First-principles data

[hybrid DFT (HSE06)] Cs5AgO2Se (P4/mmm): calculated min. direct gap = 2.39 eV, calculated Eg^SOC = 2.34 eV
[DFT (r2SCAN)] monoclinic RbTa(AsO4)2 (C2/m, no. 12): Bader volume averaged over Rb sites = 27.6 Å³, Bader volume averaged over Ta sites = 8.9 Å³, Bader volume averaged over As sites = 8.1 Å³, Bader volume averaged over O sites = 17.2 Å³